Q: What does GGA-PBEsol give for orthorhombic Mg2CuScS4 (Amm2)?
A: The energy relative to the I-42m order is 50.17 meV/atom.